First-principles data

Q: What does r²SCAN0 give for a neutral missing O atom (Va_O) (site 1 of 4) in VCrP₂O₈F₂ (P1̄) (28-atom cell) (remark: doubtful)?
A: The calculated maximum gap around the Fermi energy is 3.615 eV.

Task: estimate the DFT-r2SCAN result for a neutral missing Ta atom (VTa) in TaZrSi (P4/nmm) (24-atom cell).
Answer: DOS near EF (about ±0.4 eV) 0.526 states/eV per atom

Task: estimate the DFT-HSE06 result for a C atom occupying a N lattice site (CN) (next to 3 Hf and 3 Mo) in MoZr₂HfN₄ (P3m1) (1 in 16).
Answer: energy of substitution 0.36 eV

Q: What does DFT-r2SCAN give for Co substituting for Fe in LaFeCN (P4/nmm) (1 in 8)?
A: The DOS near EF (about ±0.4 eV) is 0.346 states/eV per atom.

Task: estimate the DFT-r2SCAN result for CuIr₂Zr₂Hf (C2/m).
Answer: DOS near EF (about ±0.4 eV) 0.597 states/eV per atom

Q: What does DFT-HSE06 give for a neutral Co-on-B antisite (CoB) in CoFeLaB₂ (I4̄m2) (25-atom cell, from the pure elements) (remark: doubtful: it includes the strain energy of another functional's geometry)?
A: The formation enthalpy is 3.99 eV.

Q: What does r²SCAN+D3(BJ) give for a C atom occupying a N lattice site (CN) (next to 2 Ga and 4 Sc) in GaInSc₂N₄ (Pmmm) (1 in 16)?
A: The energy of substitution is 4.12 eV.

Q: What does DFT-PBEsol give for a neutral Pb-on-Se antisite (PbSe) in SnPb₃S₃Se (R3m) (32-atom cell) (remark: doubtful: the moment doesn't fit the electron count, so bands are partly filled on this k-mesh)?
A: The total spin moment per cell is 1.099 μ_B and the maximum local spin moment is 0.233 μ_B.

Task: estimate the HISS result for In substituting for Ge in a sheet of GeS (1 in 16) (remark: doubtful).
Answer: CBM depth below vacuum 4.99 eV

Task: estimate the DFT-r2SCAN result for Co₂Fe₂Mn (P1̄) (remark: doubtful: it includes the strain energy of another functional's geometry).
Answer: mixing energy relative to MnFe₄ and MnCo₄ in the C2/m structure -117.0 meV per atom

Q: What does SCAN give for Mg₁₂RbCs₂As₉ (Cmmm) (remark: doubtful: it includes the strain energy of another functional's geometry)?
A: The mixing energy relative to CsMg₄As₃ and RbMg₄As₃ in the P4/mmm structure is 0.908 meV per atom.

Q: What does DFT-PBEsol give for ordered Mg₀.₅Cd₀.₅S (Cm)?
A: The cell volume per atom is 23.5 A^3/atom.

Q: What does DFT-r2SCAN give for Y6AsSe5 (C2/m)?
A: The cell volume per atom is 24.1 A^3/atom.

Q: What does HISS give for Ni₂Rh₃Ir₂ (P1̄)?
A: The DOS near EF (about ±0.4 eV) is 0.809 states/eV per atom.

Task: estimate the B1WC result for Sb substituting for Bi in Sr4PBiO (I4mm) (1 in 5).
Answer: calculated maximum gap around the Fermi energy 1.799 eV and calculated E_gap (HOMO-LUMO) 1.799 eV

Q: What does DFT-HSE06 give for Zn₃S₂Te (R3m)?
A: The calculated maximum gap around the Fermi energy is 1.324 eV and the calculated E_gap (HOMO-LUMO) is 1.324 eV.

Task: estimate the HSEsol result for a Fe atom occupying a Sn lattice site (FeSn) in SnNbS₂Se₂ (P3̄m1) (1 in 4) (remark: doubtful).
Answer: total spin moment per cell 0.197 μ_B

Task: estimate the DFT (LDA) result for a neutral missing Ge atom (VGe) (site 1 of 4) in ordered Si₀.₅Ge₀.₅ (R3) (48-atom cell, Si-rich) (remark: doubtful: it includes the strain energy of another functional's geometry).
Answer: formation enthalpy 3.62 eV

Task: estimate the DFT-HSE06 result for the RuW₄Ta₅(110) surface (P4/mmm) (6.8 Å film).
Answer: DOS near EF (about ±0.2 eV) 0.799 states/eV per atom

Q: What does DFT-HSE06 give for Mg2YPd (Cmcm) (remark: doubtful: it includes the strain energy of another functional's geometry)?
A: The formation energy is -0.61 eV per atom.

Task: estimate the DFT-HSE06 result for the (010) surface of CdHg2Zn2Te5 (R3m) (8.9 Å film).
Answer: calculated direct band gap 1.860 eV

Task: estimate the mTASK result for the Sc₂Sr₂O₅(110) surface (C2/m) (7.7 Å film) (remark: doubtful).
Answer: calculated direct band gap 3.580 eV

Q: What does DFT-r2SCAN give for a Se atom occupying an O lattice site (SeO) in rutile germanium(IV) oxide (P4₂/mnm) (1 in 32)?
A: The energy of substitution is 7.26 eV.

Q: What does vdW-DF3-opt1 give for the YGe₃(100) surface (Cmcm) (10.0 Å film) (remark: doubtful: it includes the strain energy of another functional's geometry)?
A: The specific surface energy is 1.38 J/m².